[LC-ωPBE] K4N6O12Ru in R-3: calculated maximum gap around the Fermi energy = 9.772 eV, calculated energy of the lowest unoccupied state relative to the highest occupied state = 9.772 eV